## Fr₂SrCdAt₆ (P2₁/c), (120) slab
r²SCAN+rVV10 results
remark: perhaps lowered by a distortion
surface energy σ: 0.25 J/m2

## TlCu3Ti2S5 (Cmcm)
r2SCAN meta-GGA results
density: 5.56 g cm⁻³
decomposition energy ΔE_d (compound minus competing phases): 110 meV/atom
atomization energy per atom: 4.33 eV/atom

## CuCoInO₄ (P1̄)
r²SCAN+U results
cell volume per atom: 11.7 Å³ per atom

## As₂TeSeS (P2₁/m)
optB86b-vdW results
enthalpy of formation: -0.06 eV/atom

## Ba₂(SO₅)(SO₃) (Pm), (001) slab
r2SCAN meta-GGA results
remark: perhaps lowered by a distortion
surface energy σ: 0.33 J/m2

## Ba₂ScCrN₄ (Pca2₁)
r2SCAN meta-GGA results
largest atomic magnetic moment: 0.89 Bohr magnetons
magnetization: 0.09 T
absolute value of the spin polarization at E_F: 100 %
energetic preference for ferromagnetism over the lowest-lying alternative ordering: 6 meV per magnetic atom

## Cu₂TiO₃(SeO₃) (P1̄)
r²SCAN+rVV10 results
cell volume per atom: 12.3 Å³ per atom

## AlSi₅B₂₃ (P1), (1̄11) slab
r²SCAN+rVV10 results
remark: may be polar
surface energy σ: 2.52 J/m2

## BiCu₃O₄ (I4/mmm)
r²SCAN+rVV10 results
density: 7.43 g cm⁻³
decomposition energy ΔE_d (compound minus competing phases): 141 meV/atom
atomization energy per atom: 4.08 eV/atom
electronic DOS g(E_F): 0.37 per eV per atom

## NbVS₄ (Pmmn)
r²SCAN+rVV10 results
enthalpy of formation: -1.13 eV/atom

## Al₃OF₇ (Pmn2₁)
G0W0@r²SCAN results
smallest direct quasiparticle gap from G0W0 on top of r2SCAN: 10.69 eV
E_g,dir − E_g (G0W0 on r2SCAN): 0.00 eV

## TlGaSe2 (Cc)
DD-r²SCANH with spin-orbit coupling results
excess of the smallest direct bandgap over the fundamental bandgap at the DD-r2SCANH level: 0.08 eV